tetragonal Ga7Pt2Sc [I4/mmm] (under biaxial strain of +2.4% in the (110) plane) was studied in r²SCAN (remark: doubtful), where its strain-induced change in total energy equals 9.147 meV/atom.